Simulation summary

amorphous InGaZnO4 generated with a cooling rate of 3 K/ps, 13 non-hydroxyl O atoms (those within 4 Å of the defect) at interstitial H (charge +1; as a hydroxyl; nearest metals Zn at 2.3 Å, Ga at 2.4 Å, Zn at 2.4 Å, In at 2.6 Å and Zn at 2.7 Å)
functional: r2SCAN
remark: not checked against measurements; a learned potential made the glass; without the cell's charged background, about 0.2 eV higher per unit of positive charge
mean initial-state O 1s binding-energy shift (relative to the same atoms without the defect): 0.11 eV

Ga-Zn-O in the amorphous phase (Ga:Zn at. ratio 1:5), 10 O atoms (those within 4 Å of the defect) at an O vacancy (charge 0; the missing O was bonded to 4 Zn; nearest metals Zn at 1.4 Å, Zn at 1.9 Å, Zn at 1.9 Å, Ga at 3.3 Å and Zn at 3.5 Å)
functional: r2SCAN
remark: not checked against measurements; a learned potential made the glass
mean initial-state O 1s binding-energy shift (relative to the same atoms without the defect): -0.17 eV

amorphous In-Ga-Zn oxide (In:Ga:Zn = 4:2:3), 96 O atoms, defect-free, quenched sample 6
functional: r2SCAN
remark: not checked against measurements; a learned potential made the glass
mean initial-state O 1s binding-energy shift (of the 11 bonded to 2 In and 1 Ga, relative to the mean of all): -0.09 eV
mean initial-state O 1s binding-energy shift (of the 11 bonded to 2 In, 1 Ga and 1 Zn, relative to the mean of all): 0.13 eV
mean initial-state O 1s binding-energy shift (of the 7 bonded to 2 In and 1 Zn, relative to the mean of all): -0.29 eV
mean initial-state O 1s binding-energy shift (of the 9 bonded to 2 In and 2 Zn, relative to the mean of all): 0.15 eV
mean initial-state O 1s binding-energy shift (of the 6 bonded to 3 In, relative to the mean of all): -0.11 eV
mean initial-state O 1s binding-energy shift (of the 7 bonded to 3 In and 1 Zn, relative to the mean of all): 0.25 eV

amorphous Al2O3 on bixbyite In2O3(001), model's 11 O atoms bonded to two In and one Al in the bixbyite In2O3 in a stack
functional: PBEsol on HSE06 geometries
remark: atoms' shifts narrowly missed their lab check; one small model of the interface
mean initial-state O 1s binding-energy shift (relative to the mean line inside the bixbyite In2O3): -0.63 eV
lowest initial-state O 1s binding-energy shift (relative to the mean line inside the bixbyite In2O3): -0.94 eV
highest initial-state O 1s binding-energy shift (relative to the mean line inside the bixbyite In2O3): -0.19 eV

In-Zn-O in the amorphous phase (In:Zn at. ratio 5:1), 10 non-hydroxyl O atoms (those within 4 Å of the defect) at interstitial H (charge -1; as a hydroxyl; nearest metals Zn at 2.5 Å, In at 2.6 Å, In at 2.8 Å, In at 2.9 Å and In at 2.9 Å)
functional: r2SCAN
remark: not checked against measurements; a learned potential made the glass; it may ionize in a larger cell; metals trap two of the electrons, and in HSE06 such forms are almost never as stable as charge +1; includes a lasting rearrangement of the glass; without the cell's charged background, about 0.2 eV higher per unit of positive charge
mean initial-state O 1s binding-energy shift (relative to the same atoms without the defect): -0.13 eV

a-In–Ga–Zn–O with cation ratio In:Ga:Zn = 3:1:2, 12 non-hydroxyl O atoms (those within 4 Å of the defect) at interstitial H (charge +1; as a hydroxyl; nearest metals Zn at 2.3 Å, Zn at 2.4 Å, In at 2.6 Å, In at 2.6 Å and In at 2.8 Å)
functional: r2SCAN
remark: not checked against measurements; a learned potential made the glass; without the cell's charged background, about 0.2 eV higher per unit of positive charge
mean initial-state O 1s binding-energy shift (relative to the same atoms without the defect): -0.06 eV

a-In–Ga–Zn–O with cation ratio In:Ga:Zn = 2:1:1, 12 O atoms (those within 4 Å of the defect) at interstitial H (charge -1; as H on metal; nearest metals Ga at 1.9 Å, In at 2.0 Å, Zn at 2.5 Å, In at 3.0 Å and In at 3.1 Å)
functional: r2SCAN
remark: not checked against measurements; a learned potential made the glass; usually not the lowest form at this charge; without the cell's charged background, about 0.2 eV higher per unit of positive charge
mean initial-state O 1s binding-energy shift (relative to the same atoms without the defect): -0.21 eV

amorphous ZrO2 on amorphous Al2O3, model's 51 O atoms bonded to three Al in the amorphous Al2O3 in a stack
functional: PBEsol on HSE06 geometries
remark: atoms' shifts narrowly missed their lab check; one small model of the interface; includes this model's interface dipole
mean initial-state O 1s binding-energy shift (relative to the mean line inside the amorphous ZrO2): -0.21 eV
lowest initial-state O 1s binding-energy shift (relative to the mean line inside the amorphous ZrO2): -1.04 eV
highest initial-state O 1s binding-energy shift (relative to the mean line inside the amorphous ZrO2): 0.52 eV

a-In–Ga–Zn–O with cation ratio In:Ga:Zn = 10:1:1, 13 O atoms (those within 4 Å of the defect) at an O vacancy (charge 0; the missing O was bonded to 3 In; nearest metals In at 1.8 Å, In at 1.8 Å, In at 3.0 Å, In at 3.2 Å and In at 3.5 Å)
functional: r2SCAN
remark: not checked against measurements; a learned potential made the glass
mean initial-state O 1s binding-energy shift (relative to the same atoms without the defect): -0.07 eV

a-In–Ga–Zn–O with cation ratio In:Ga:Zn = 1:1:2, 12 O atoms (those within 4 Å of the defect) at an O vacancy holding one H (charge +1; as H on metal; the missing O was bonded to 3 In and 1 Zn; nearest metals Zn at 1.9 Å, In at 2.2 Å, In at 2.3 Å, In at 2.7 Å and Zn at 3.6 Å)
functional: r2SCAN
remark: not checked against measurements; a learned potential made the glass; includes a lasting rearrangement of the glass; without the cell's charged background, about 0.2 eV higher per unit of positive charge
mean initial-state O 1s binding-energy shift (relative to the same atoms without the defect): 0.06 eV

a-In–Ga–Zn–O with cation ratio In:Ga:Zn = 3:1:1, 13 O atoms (those within 4 Å of the defect) at an O vacancy (charge 0; the missing O was bonded to 3 In and 1 Ga; nearest metals In at 2.1 Å, In at 2.1 Å, Ga at 2.2 Å, In at 2.4 Å and In at 2.6 Å)
functional: r2SCAN
remark: not checked against measurements; a learned potential made the glass; it may ionize in a larger cell
mean initial-state O 1s binding-energy shift (relative to the same atoms without the defect): 0.24 eV

amorphous In-Ga-Zn oxide (In:Ga:Zn = 4:1:1), 11 non-hydroxyl O atoms (those within 4 Å of the defect) at interstitial H (charge -1; as a hydroxyl; nearest metals Ga at 2.5 Å, In at 2.6 Å, In at 2.7 Å, Ga at 2.8 Å and In at 3.1 Å)
functional: r2SCAN
remark: not checked against measurements; a learned potential made the glass; metals trap two of the electrons, and in HSE06 such forms are almost never as stable as charge +1; includes a lasting rearrangement of the glass; without the cell's charged background, about 0.2 eV higher per unit of positive charge
mean initial-state O 1s binding-energy shift (relative to the same atoms without the defect): -0.03 eV

In-Zn-O in the amorphous phase (In:Zn at. ratio 1:2), 11 O atoms (those within 4 Å of the defect) at interstitial H (charge -1; as H on metal; nearest metals Zn at 1.6 Å, In at 2.0 Å, Zn at 2.3 Å, Zn at 2.8 Å and In at 3.3 Å)
functional: r2SCAN
remark: not checked against measurements; a learned potential made the glass; usually not the lowest form at this charge; without the cell's charged background, about 0.2 eV higher per unit of positive charge
mean initial-state O 1s binding-energy shift (relative to the same atoms without the defect): -0.14 eV

Hf0.5Zr0.5O2 on Si(001) with an interfacial SiO2 layer, model's 3 O atoms bonded to one Si and one Zr in the amorphous SiO2 on the channel's upper face in a stack
functional: PBEsol on HSE06 geometries
remark: atoms' shifts narrowly missed their lab check; one small model of the interface
mean initial-state O 1s binding-energy shift (relative to the mean line inside the amorphous SiO2 on the channel's upper face): -0.59 eV
lowest initial-state O 1s binding-energy shift (relative to the mean line inside the amorphous SiO2 on the channel's upper face): -0.94 eV
highest initial-state O 1s binding-energy shift (relative to the mean line inside the amorphous SiO2 on the channel's upper face): -0.40 eV

amorphous In-Ga-Zn oxide (In:Ga:Zn = 1:3:2), 21 O atoms (those within 4 Å of the defect) at an O vacancy holding one H (charge -1; as H on metal; the missing O was bonded to 3 Ga; nearest metals Ga at 1.4 Å, In at 2.1 Å, Zn at 2.4 Å, Ga at 3.3 Å and Ga at 3.4 Å)
functional: r2SCAN
remark: not checked against measurements; a learned potential made the glass; metals trap two of the electrons, and in HSE06 such forms are almost never as stable as charge +1; without the cell's charged background, about 0.2 eV higher per unit of positive charge
mean initial-state O 1s binding-energy shift (relative to the same atoms without the defect): -0.22 eV

a-In–Ga–Zn–O with cation ratio In:Ga:Zn = 1:2:1, 13 O atoms (those within 4 Å of the defect) at an O vacancy (charge 0; the missing O was bonded to 1 Ga and 3 Zn; nearest metals Zn at 1.5 Å, Zn at 1.6 Å, Zn at 1.6 Å, Ga at 2.7 Å and In at 3.5 Å)
functional: r2SCAN
remark: not checked against measurements; a learned potential made the glass
mean initial-state O 1s binding-energy shift (relative to the same atoms without the defect): 0.02 eV